DFT results

WSiC<sub>2</sub> in Cm, -2.4% (001) biaxial strain, out-of-plane dimension fixed by DFT (PBE) → DOS near E<sub>F</sub> (about ±0.4 eV) 0.323 states/eV per atom
IrIn<sub>2</sub> in Fddd, +1.6% (010) biaxial strain, out-of-plane dimension fixed by DFT (PBE) → DOS near E<sub>F</sub> (about ±0.4 eV) 0.561 states/eV per atom, strain energy E<sub>s</sub> 7.817 meV atom⁻¹, mean in-plane stress σ<sub>∥</sub> (positive = tensile) 3.679 GPa
Y-123 (YBa<sub>2</sub>Cu<sub>3</sub>O<sub>7</sub>), +2% [100] uniaxial strain by DFT (PBEsol) (remark: doubtful) → DOS near E<sub>F</sub> (about ±0.4 eV) 0.388 states/eV per atom, strain energy E<sub>s</sub> 1.858 meV atom⁻¹
ZrNbO4 in P21212, on the lattice of ZrTiO4 by DFT (PBE) (remark: doubtful: a missing or small moment may come from starting with too little spin, or none) → DOS near E<sub>F</sub> (about ±0.4 eV) 0.508 states/eV per atom
δ-MoN in P63mc, -3% uniaxial strain along [1-100] by DFT (r2SCAN) (remark: doubtful: the cells may differ in a second way, such as a distortion that only some of them made, so their differences needn't come from the stated change) → DOS near E<sub>F</sub> (about ±0.4 eV) 0.394 states/eV per atom, strain energy E<sub>s</sub> 12.10 meV atom⁻¹, uniaxial stress (+ tensile, − compressive) -15.42 GPa
cubic perovskite SrFeO<sub>3</sub>, magnetic ordering: ferromagnetic by PW91 → DOS near E<sub>F</sub> (about ±0.4 eV) 0.249 states/eV per atom, spin polarization around the Fermi energy -30.95 %, largest local spin magnetic moment μ<sub>spin</sub> 2.855 Bohr magnetons; vs expt.: SrFeO3 (perovskite, Pm-3m): ordered moment = 2.7 μB (for Fe, 77 K, helical spin structure)
MoCr<sub>3</sub>O<sub>8</sub> in P2/m by DFT (PBEsol) → DOS near E<sub>F</sub> (about ±0.4 eV) 0.356 states/eV per atom, spin polarization around the Fermi energy 56.22 %, largest local spin magnetic moment μ<sub>spin</sub> 2.303 Bohr magnetons
Cd<sub>5</sub>HgTe<sub>6</sub> in C2/m, under an applied pressure of 2 GPa by LAK (remark: doubtful) → DOS near E<sub>F</sub> (about ±0.4 eV) 0.167 states/eV per atom
Fe in I4/mmm by DFT (PBE) → DOS near E<sub>F</sub> (about ±0.4 eV) 1.269 states/eV per atom, largest local spin magnetic moment μ<sub>spin</sub> 1.571 Bohr magnetons; vs expt.: Fe (γ, Fm-3m): ordered moment = 0.7 μB (for Fe, neutron diffraction)
Nb<sub>5</sub>MoN<sub>6</sub> in P-6m2 by SCAN → DOS near E<sub>F</sub> (about ±0.4 eV) 0.170 states/eV per atom
TiCo<sub>6</sub>Ge<sub>6</sub> in P6/mmm by DFT (PBEsol) → DOS near E<sub>F</sub> (about ±0.4 eV) 0.850 states/eV per atom, largest local spin magnetic moment μ<sub>spin</sub> 0.000 Bohr magnetons
TiHfCN in Cm, +1.5% strain along [010], no Poisson relaxation by DFT (PBEsol) → DOS near E<sub>F</sub> (about ±0.4 eV) 0.289 states/eV per atom, strain energy E<sub>s</sub> 3.800 meV atom⁻¹, uniaxial stress (+ tensile, − compressive) 7.644 GPa